Simulation summary

compound; symmetry; case; measured; functional; remark; valence band maximum below the vacuum level [eV]
SeTeW; P6_3mc, no. 186; free-standing 2D crystal, N = 2 layers; -; DFT-PBE; doubtful; 5.29
ordered Hf0.5Zr0.5O2; I-4m2, no. 119; (100) surface plane, 4.0 Å thin film; -; vdW-DF-C09; -; 7.21
caesium hexachlorogermanate; -; (111)-cut slab, ~11 Å thick, outermost Cs replaced by Ag; -; DFT (LDA); -; 7.39
ordered AgBr0.5I0.5; C2/m, no. 12; (100) surface plane, 12.8 Å thin film; -; revPBE; doubtful: the cells may differ in a second way, such as a distortion that only some of them made, so their differences needn't come from the stated change; 5.14
magnesium zinc oxide MgZn5O6; C2, no. 5; (100) surface plane, 9.7 Å thin film; -; PBE+D3(BJ); -; 6.13
3C-carborundum; F-43m, no. 216; (110) surface plane, H-capped slab of thickness 4.6 Å; -; DFT-PBE; -; 5.18
AlN; F-43m; (110) surface, 10.9 Å film; AlN (P63mc): ionisation energy = 9.5 eV (air-exposed epitaxial film, unchanged after sputter and anneal, synchrotron ARUPS); HSE06@PBE; -; 6.52
wurtzite silver monobromide; -; (11-20) surface plane, 17.4 Å thin film; AgBr (Fm-3m): ionisation energy = 6 eV (p-type); DFT (r2SCAN); -; 6.36
ordered Cd0.2Zn0.8S0.8Se0.2; R3m, no. 160; (11-20) surface plane, 7.9 Å thin film; -; DFT-PBE; -; 5.93
sphalerite zinc monoselenide; -; (110) surface plane, 10.0 Å thin film; ionisation energy = 6.82 eV ((110) face, photothreshold); DFT-PBE; -; 5.55
ordered Cs0.5K0.5F; P4/mmm, no. 123; (110) surface plane, 11.7 Å thin film; -; PBE+D3; -; 4.93
In2PSb; P3m1; (11-20) surface, 8.9 Å film; -; HSE06+D3(BJ); -; 5.30
Pb2Se2SnTe; Imm2, no. 44; (100) surface plane, 4.4 Å thin film; -; hybrid DFT (HSE06); -; 4.85
Sb2SnTe4; R-3m, no. 166; free-standing 2D crystal, 1-layer; -; rev-vdW-DF2; -; 5.09
SiGeC2; P-4m2; (100) surface, 7.9 Å film, hydrogen-capped; -; DFT (r2SCAN); -; 4.89
BAs; P3m1; sheet, 2 layers; -; PW91; doubtful; 4.90